Computed values

CoNiGeSi [Pmc21], (010) surface, 5.8 Å film / r2SCAN meta-GGA / work function: 4.33 eV
MoAl5 intermetallic [P6322, #182], (10-10) surface, 8.5 Å film / r2SCAN meta-GGA / work function: 4.16 eV